Calculated properties

crystal  system  method  remark  log10 of the uptake rate on Mo(110) over that on SiO2 (150 °C)  log10 of the uptake rate on Mo(110) over that on SiO2 (250 °C)
bare Mo(110) vs. a-SiO2 (4.1 OH/nm²)  initial uptake of Mo(CO)6 after the inhibitor butylphosphonic acid (100 Pa; a full layer wherever it stays), P_prec = 10 Pa  transition-state theory on optB88-vdW//r2SCAN+rVV10 (no better than guessing on published processes)  r2SCAN+rVV10 missed its lab check on sticking probabilities; first steps on ideal surfaces, not a film's selectivity; one patch of a glass that a learned potential made; the slab has a lower form; this approach missed its lab check on selectivity; uptake on Mo(110) may be too low; uptake on SiO2 may be too high  -64.6  -53.0